DFT results

compound & case & method & result \\
\hline
C$_2$H$_4$/α-quartz SiO$_2$(0001), geminal silanol density 9.7 nm⁻² & coverage 0.70 × 10¹⁴ cm⁻², molecular state & r2SCAN+rVV10 & deformation energy of the surface 0.01 eV; deformation energy of the adsorbate 0.00 eV; interaction energy of the deformed adsorbate and surface -0.26 eV; nonlocal dispersion term of the adsorption energy -0.13 eV; zero-point energy change on adsorption 0.03 eV; highest harmonic wavenumber of the adsorbate 3224 cm-1 \\
Hf(OiPr)4 adsorbed on hydroxylated α-Al2O3(0001), with 15.3 bridging OH per nm² & coverage 0.73 per nm², intact & r2SCAN+rVV10 & deformation energy of the surface 0.52 eV; deformation energy of the adsorbate 0.87 eV; interaction energy of the deformed adsorbate and surface -3.57 eV; nonlocal dispersion term of the adsorption energy -1.02 eV \\